Simulation summary

La3AgAl3Sn2 (P-62m) was studied in r2SCAN meta-GGA, where its interband ε_2 at 3 eV equals 16 and its interband ε_2 at 5 eV equals 6.5.

tetragonal Cs2OsCl6 (I4/mmm, #139) was studied in r2SCAN+rVV10 shifted to the HSE06 gap, where its long-wavelength limit of the optical refractive index n_∞ equals 1.91, its optical dielectric constant equals 3.66, its refractive index at a wavelength of 589 nm equals 1.92, its optical anisotropy Δn in the long-wavelength limit equals 0.026, its double refraction for 589 nm light equals 0.192 and its photon energy at which the direct absorption coefficient reaches 1 μm⁻¹ equals 1.68 eV.